## tetragonal Mg-Ta-Ir compound MgTaIr₂ (P4/mmm), neutral Ta vacancy, 32-atom supercell, referenced to the pure elements
HSE06 hybrid DFT results
remark: doubtful: it includes the strain energy of another functional's geometry
ΔEf: 2.09 eV

## monoclinic Ta₅Nb₃N₁₂ (tantalum niobium nitride) (Pm)
DFT (PBEsol) results
remark: doubtful: the cells may differ in a second way, such as a distortion that only some of them made, so their differences needn't come from the stated change
N(E) within ~0.4 eV of EF: 0.260 states/eV per atom
energy of mixing ΔE_mix (reference states: Ta₂N₃ and Nb₂N₃, both in space group Pnma): -3.584 meV atom⁻¹

## Zr2Pd2AlSb (I-42d)
DFT (PBEsol) results
unit cell dimension a: 6.233 angstrom
unit-cell edge length c: 12.47 angstrom
density ρ: 7.462 g/cc
avg. NN distance rNN: 2.662 angstrom
min. internuclear distance: 2.643 angstrom

## Sc7InN8 (Pmmm), C substituting for N (site 2 of 5), 1 in 16
r2SCAN meta-GGA results
remark: doubtful: the moment doesn't fit the electron count, so bands are partly filled on this k-mesh
net magnetic moment of the simulation cell (spin only): 0.543 μ_B
largest local spin magnetic moment μ_spin: 0.244 μ_B